DFT results

[HSE03] Ir2CoScB2 (No. 66), (010)-plane biaxial strain: -2%: volume = 11.7 Å³ per atom